[revPBE] TiRu3O8 [Immm], +0.8% biaxial strain in the (001) plane: calculated band gap = 0.0 eV
[EAM (force field)] Fe-Co-Pd compound Fe3Co2Pd [Cmmm] (remark: doubtful: it relaxed to a cell whose proportions differ from the given one's by over 8%): mean atomic volume = 12 Å³/atom
[MS2] NaPbI3 (sodium lead iodide) [Pm-3m]: harmonic average of the effective mass of holes over crystal directions = 0.114 m0
[LAK] Sr3HfMn2O9 (strontium hafnium manganese oxide) [P4/mmm] (remark: not the ground state): mean density of states in a window of roughly ±0.4 eV centred on E_F = 0.211 states/eV per atom, electron spin polarization in an energy window around E_F = 1.34 %, largest local spin magnetic moment μ_spin = 2.883 μ_B
[PBEsol] IrCo2PdSi4 [Pm]: E_f = -0.7 eV per atom
[PBEsol] BiCoO3 (bismuth cobalt oxide) [R3c]: density = 9.667 g/cm3, avg. NN distance r_NN = 2.008 Å, lattice constant a = 5.406 Å, length of lattice vector c = 12.86 Å, average nearest-neighbor distance at the 6-coordinate Co site = 1.937 Å
[PBEsol] GeGa2Te4, sheet: avg. NN distance r_NN = 2.775 Å, vertical height h between the lowest and highest atoms = 10.03 Å, lattice constant a = 4.017 Å, average nearest-neighbor distance at the 6-coordinate Ga site = 2.857 Å
[PBE] Ta2Si3C5 [P3m1], -0.75% uniaxial strain along [0001]: calculated band gap = 0.0 eV